Computed values

formula  case  theory  remark  adsorption energy before reaction (negative if bound) [eV]  reaction energy (from the separated reactants to the separated products) [eV]  reaction energy (from the separated reactants to the separated products, at the best site found) [eV]  reaction energy (from the separated reactants to the adsorbed products, before desorption) [eV]  desorption energy of the gaseous product [eV]
α-cristobalite SiO₂(101) surface with 4.9 single silanol groups/nm²  reaction O-H* + In(acac)3 → O-In(acac)2* + Hacac (first ligand exchange), 1.63 nm² supercell  HSE06-D3(BJ)//r2SCAN+rVV10  not checked against measurements  -1.58  -0.68  -0.94  -1.50  0.82